Calculated properties

At the PBEsol level, FePt2Pd (Pmmm) shows a magnetic moment per atom of 0.9 Bohr magnetons per atom.
At the LDA level, Al2Os3Mn (Cmmm) (at 8 GPa) shows a magnetic moment per atom of 0.4 Bohr magnetons per atom.
At the PBEsol level, Al3Cu7Ru2 (I-4m2) (+3% biaxial strain in the (001) plane, other dimensions held) shows a magnetic moment per atom of 0.0 Bohr magnetons per atom.
According to PBEsol, ZnMnCaF6 (P312) has a magnetic moment per atom of 0.6 Bohr magnetons per atom.
According to r²SCAN, GaFe (P4/mmm) (on the lattice of PtFe) has a magnetic moment per atom of 0.0 Bohr magnetons per atom.
According to r²SCAN, CoCr3 (Pm-3n) (+1.6% uniaxial strain along [001]) has a magnetic moment per atom of 0.7 Bohr magnetons per atom.
At the LDA level, Cd3Cu2Mn3 (Immm) shows a magnetic moment per atom of 1.4 Bohr magnetons per atom.
According to PBEsol, RuNiF6 (P312) (-1% uniaxial strain along [1-100]) has a magnetic moment per atom of 0.5 Bohr magnetons per atom.
At the PBEsol level, Fe5Cu2Ni (R-3m) (on the lattice of Ru5Cu2Ni) shows a magnetic moment per atom of 1.8 Bohr magnetons per atom.
According to r²SCAN, Mn6CN2 (P-31m) (at 10 GPa) has a magnetic moment per atom of 1.6 Bohr magnetons per atom.
According to PBEsol, InPt2U2 (P4/mbm) (remark: not the ground state) has a magnetic moment per atom of 0.7 Bohr magnetons per atom.
According to HSE06+D3(BJ), VHf2S6 (R-3) (+3% biaxial strain in the (0001) plane) (remark: doubtful: the run may have ended in a false, metastable or unconverged electronic or spin state) has a magnetic moment per atom of 0.1 Bohr magnetons per atom.